According to PBEsol, Ta substituting for Co at the coincidence interface of Si-terminated CoSi2(111) with Ta-terminated WC-type TaN(0001) (one impurity atom per 0.86 nm², near-coincidence match of 7:12 surface cells, in-plane rotation 10.9°, misfit accommodated by straining TaN -2.2% and -2.2%) (remark: not checked against measurements; an idealized interface, with no sites tried inside the TaN) has a segregation energy from its most stable form, off the lattice sites beside an empty Co site, in bulk CoSi2 (negative if bound) (most stable site) of -1.53 eV.